With AM05, we obtain for monoclinic K3Nb2AsSe11 in Cc, #9 a unit cell dimension a of 14.970 Å, a b lattice parameter of 13.352 Å, a unit-cell edge length c of 9.881 Å and a unit-cell angle β of 98.20 °.